DFT results

Formula; Method; Stretched C-H bond length in the TS geometry (bond breaking) [Å]; H···O distance in the TS geometry (bond making) [Å]; TS imaginary mode frequency with a frozen slab (absolute value) [cm⁻¹]; Q_ads^TS (Bader, net) [e]; Zero-point energy correction to the forward activation energy [eV]
the reaction CH2C(O)NC* + O* → CHC(O)NC* + OH* on Ru(10-15); rev-vdW-DF2; 1.56; 1.14; 1076; -2.02; -0.16